Calculations on Mg3NiNb2O9 (P321) with HSE06 yield a theoretical VBM–CBM gap of 4.65 eV.
Calculations on Ca4Y2InO4 (I4/mmm) with r2SCAN yield a shear elastic modulus of 54 GPa and a tensile modulus of 134 GPa.
With r²SCAN+rVV10, we obtain for BaLa3Sb2Te2 (P4/mmm) a shear elastic modulus of 29 GPa and a tensile modulus of 72 GPa.
Calculations on the (11-20) facet of CsCuPd3Se4 (P3m1) with r²SCAN+rVV10 yield a WF of 4.00 eV.
With r²SCAN+rVV10, we obtain for Sr3LaAsSe3 (I-43m) a net magnetization of 0.00 Bohr magnetons per atom.
Calculations on Pd33Se4 (Amm2) with r²SCAN+rVV10 yield a volume of 16.1 Å3/atom.
With r2SCAN, we obtain for IrCu (Fd-3m) a volume of 13.1 Å3/atom.
With r2SCAN, we obtain for Ca10(O2)(PO4)6 (P1) a high-frequency dielectric constant ε∞ (r2SCAN) of 2.80.
Calculations on the (010) facet of SrLa2Cu2ZnTe3Se3 (Cm) with r²SCAN+rVV10 yield an E_surf of 0.58 J m⁻².
With revTPSS, we obtain for TiNb15Co16Ge12Si4 (I-43m) a volume of 14.8 Å3/atom.
Calculations on the (112) surface of Pt2Zn (P2/m) with r2SCAN yield an E_surf of 1.56 J m⁻².
Calculations on K2LaIn3B4SbN4 (P3m1) with r2SCAN yield a net magnetization of 0.00 Bohr magnetons per atom.
With r²SCAN+rVV10, we obtain for Be7H4Te5 (P1) a theoretical VBM–CBM gap of 2.48 eV.
With r²SCAN+rVV10, we obtain for Li4CaLaSbTe2Se (P3m1) a shear elastic modulus of 24 GPa and a tensile modulus of 60 GPa.
Calculations on Ag2WTe4 (I-42m) with r2SCAN yield a net magnetization of 0.00 Bohr magnetons per atom.
With PBEsol against the same mixture relaxed again, we obtain for TiFeSb (F-43m) (compare: mixture) a ΔE vs. competing-phase mixture (PBEsol) of -62 meV per atom.